Calculated properties

- the reaction CH2C(O)CHCHCH* → CH2C(O)CHCCH* + H* on Mo(110): harmonic transition-state theory on rev-vdW-DF2 (remark: this method missed its lab check on barriers) base-10 logarithm of the forward reaction rate constant in s⁻¹ at 200 °C 8.1, base-10 logarithm of the forward reaction rate constant in s⁻¹ at 300 °C 9.0, base-10 logarithm of the forward reaction rate constant in s⁻¹ at 400 °C 9.7, log10 of the reverse rate constant in s⁻¹ at 300 °C, per site at unit coverages 4.0